compound & system & functional & remark & E_seg vs. substitutional solute in bulk W (E_seg < 0: segregation favored) [eV] \\
\hline
W Σ5 (001) twist GB (bcc) with Si & substituting for W 1.5 Å from the boundary plane, one solute atom per 1.00 nm² & r²SCAN & this method missed its lab check & -1.28 \\